First-principles data

| compound | space group | functional | Debye temperature from elastic constants [K] |
|---|---|---|---|
| Pd₂PtCd | P4/mmm | DFT-HSE06 | 231.1 |